First-principles data

At the r2SCAN on r2SCAN+rVV10 geometries level, a Mo atom (bonded to O and 4 Cl, and to O of the surface) of intact adsorbed MoOCl4 on clean monoclinic ZrO2(-111) slab (areal coverage of 0.75 per square nanometer) (remark: partly dissociated, with a bond stretched by over 18%) shows a Bader charge on Mo in the ground state of 2.50 e.
According to r²SCAN, interstitial Zn near the a-HfO2/a-In3GaZn2O8 interface (2.7 Å into the amorphous In3GaZn2O8 from interface 2, bonded to 4 O at charge +2, Fermi level at the VBM of amorphous In3GaZn2O8, against hcp Zn) (remark: one site in one model; includes a wider rearrangement of the stack; the defect moves or rebonds away from this site; not checked against measurements) has a defect formation energy E_f for q = +2 of -3.47 eV.
At the r2SCAN ΔSCF on r2SCAN+rVV10 geometries level, a C atom (bonded to 2 H, and to O and Si of the surface) of intact adsorbed CH2 on α-quartz SiO2(0001) with a geminal silanol density of 9.7 nm⁻² (areal coverage of 0.70 per square nanometer) (remark: not checked against measurements; at best metastable, as a reacted form is lower) shows a C 1s CLS relative to C coordinated to 4 H in an isolated CH4 molecule of 0.71 eV, an initial-state C 1s chemical shift referenced to C bonded to 4 H atoms in the free CH4 molecule of 2.51 eV and a final-state contribution to the C 1s core-level shift relative to C bonded to 4 H in gas-phase CH4 of -1.80 eV.
According to HSE06 on r2SCAN+rVV10 geometries, polar o-Hf0.5Zr0.5O2 with 3.12% of the cations replaced by Sr and 1.56% of the O sites left vacant as compensation (εxx = εyy = +2% referred to the polar phase's (111) plane, this phase's own lowest-energy orientation, one SQS realization, Zr16Hf15SrO63) (remark: not checked against measurements) has an energy difference from the polar Pca2_1 film, E − E_film(Pca2_1) of 0.0 meV per formula unit.